DFT results

bare monoclinic ZrO2(-111), surface Zr atom (bonded to 7 O, and to O of the adsorbate; 1.5 Å below the adsorbate-free surface's top heavy atom) beside intact adsorbed O3, coverage 0.75 per nm² by r2SCAN ΔSCF on r2SCAN+rVV10 geometries (remark: its lab check passed, but had no case like this; less sure for a transition metal in a compound) => Zr 3d5/2 CLS relative to the substrate component 0.02 eV, ΔBE_initial(Zr 3d5/2) vs. substrate peak 0.00 eV, screening component of the substrate-referenced zirconium 3d5/2 binding-energy shift 0.02 eV